Simulation summary

| compound | symmetry | method | result |
|---|---|---|---|
| Sn2Si3 | Imm2 | r2SCAN+SOC | electronic density of states near the Fermi level (within about 0.2 eV) 0.045 states/eV per atom |
| NiAg3 intermetallic | C2/m | EAM (force field) | largest normal-mode wavenumber at the simulation cell's Brillouin-zone center 214.5 cm-1 |